First-principles data

With r²SCAN, we obtain for SrLaAlO4 in I4mm a CBM effective mass of 0.67 mₑ.
With r2SCAN+D4, we obtain for Li4CdN2 in C2/m (remark: doubtful) a CBM effective mass of 0.62 mₑ.
With PBEsol, we obtain for KAgZn2F6 in P4/mmm a CBM effective mass of 0.49 mₑ.
Calculations on ZnAc2O4 in I4/mmm (biaxially strained by -0.5% in the (001) plane) with r²SCAN yield a CBM effective mass of 0.49 mₑ.
With mTASK, we obtain for Sn2ZrPbO6 in P4mm a CBM effective mass of 0.36 mₑ.
Calculations on KLaS2 in R-3m with TASK yield a CBM effective mass of 0.78 mₑ.
Calculations on SnBr2I2 in C2/c (external pressure of 1.5 GPa) with rev-vdW-DF2 (remark: doubtful) yield a CBM effective mass of 1.32 mₑ.
With HSE06, we obtain for WO3 in P-421m (-2.4% uniaxial strain along [001], other dimensions held) (remark: doubtful) a CBM effective mass of 0.39 mₑ. When unstrained WO3 (P21/c) is measured, the electron mass is 0.9 m_e (298 K, approximate value).
With PBEsol+D3(BJ), we obtain for cristobalite-type GeO2 in P41212 (-2.4% [110] uniaxial strain, lateral dimensions fixed) a CBM effective mass of 0.40 mₑ.
Calculations on ramsdellite TiO2 in Pnma (+3% [010] uniaxial strain) with vdW-DF-cx yield a CBM effective mass of 2.39 mₑ. Experiment gives unstrained TiO2 (anatase, I41/amd) an electron mass of 1 m_e (approximate).
With rVV10, we obtain for C3H9ClSi in P21/m a CBM effective mass of 0.53 mₑ.
Calculations on AlGaS2 in Cm with r2SCAN+D3(BJ) (remark: doubtful) yield a CBM effective mass of 0.48 mₑ.
With SCAN, we obtain for an isolated sheet of ScAlCl6 (biaxially strained in plane by +0.75%) a CBM effective mass of 2.09 mₑ.
Calculations on rhombohedral BiAlO3 in R3c (+2.4% uniaxial strain along [11-20], other dimensions held) with HSE06 yield a CBM effective mass of 0.36 mₑ.
With HSE06, we obtain for Cs4WO5 in I4 a CBM effective mass of 0.53 mₑ.
Calculations on CaAu2SiS4 in I222 with TASK yield a CBM effective mass of 0.35 mₑ.
Calculations on MgCdZn2S4 in I-42m with r²SCAN yield a CBM effective mass of 0.21 mₑ.
With WC, we obtain for BiSbOSe2 in Cmc21 a CBM effective mass of 0.39 mₑ.
Calculations on W3MoO12 in I4mm (+2% (110) biaxial strain, out-of-plane dimension fixed) with r²SCAN (remark: doubtful) yield a CBM effective mass of 0.27 mₑ.
With rev-vdW-DF2, we obtain for HfZr2S5Te in P1 (biaxially strained by -2% in the (001) plane) (remark: doubtful: the gap is so narrow that the bands may be inverted) a CBM effective mass of 0.44 mₑ.
With r²SCAN, we obtain for C4H6O2 in Fdd2 (external pressure of 4 GPa) a CBM effective mass of 1.57 mₑ.
Calculations on GaAl3P4 in P-43m with LDA yield a CBM effective mass of 0.45 mₑ.
Calculations on Ag3GeF7 in R3m with r²SCAN yield a CBM effective mass of 0.47 mₑ.
Calculations on Au2ZnSiS3Se in Cm with WC yield a CBM effective mass of 0.43 mₑ.